DFT results

Crystal, Case, Functional, Remark, Relative phase energy E − E(rutile) [meV per formula unit]
anatase-phase TiO2 with 2 Al substituted for Ti and 2 H inserted interstitially in a cell of 8 formula units, "relaxed to zero stress, lowest-energy configuration sampled", LDA, the same calculation in r2SCAN+rVV10 missed its lab check; these methods wrongly put other TiO2 phases below rutile, 11.2
vanadium- and nitrogen-doped TiO2 of the α-PbO2 type (2 V in place of titanium and 2 N in place of oxygen in 8 formula units), "relaxed to zero stress, lowest-energy configuration sampled", HSE06 on r2SCAN+rVV10 geometries, the same calculation in r2SCAN+rVV10 missed its lab check; these methods wrongly put other TiO2 phases below rutile; the α-PbO2-type cell's phonons weren't tested, 24.7
anatase-phase TiO2 in which 1 Lu and 1 Ta replace Ti atoms in a cell of 8 formula units, "relaxed to zero stress, lowest-energy configuration sampled", HSE06 on r2SCAN+rVV10 geometries, the same calculation in r2SCAN+rVV10 missed its lab check; these methods wrongly put other TiO2 phases below rutile, -84.1
brookite TiO2 with 1 Te for Ti in 8 formula units, stress-free, PBEsol, the same calculation in r2SCAN+rVV10 missed its lab check; these methods wrongly put other TiO2 phases below rutile; the brookite cell's phonons weren't tested, -33.3
anatase-phase TiO2 in which 2 Ga and 1 Mo replace Ti atoms in a cell of 8 formula units, "relaxed to zero stress, lowest-energy configuration sampled", PBEsol, the same calculation in r2SCAN+rVV10 missed its lab check; these methods wrongly put other TiO2 phases below rutile, -15.8
α-PbO2-type TiO2 with 1 Zr for Ti in 16 formula units, stress-free, r2SCAN+rVV10, this method missed its lab check; these methods wrongly put other TiO2 phases below rutile; the α-PbO2-type cell's phonons weren't tested, -36.4
anatase TiO2 with 2 Al for Ti and 2 Sb for Ti in 8 formula units, "lowest arrangement found, stress-free", r2SCAN+rVV10, this method missed its lab check; these methods wrongly put other TiO2 phases below rutile, 143.3
vanadium- and nitrogen-doped TiO2 of the α-PbO2 type (1 V in place of titanium and 1 N in place of oxygen in 8 formula units), "relaxed to zero stress, lowest-energy configuration sampled", LDA, the same calculation in r2SCAN+rVV10 missed its lab check; these methods wrongly put other TiO2 phases below rutile; the α-PbO2-type cell's phonons weren't tested, -21.3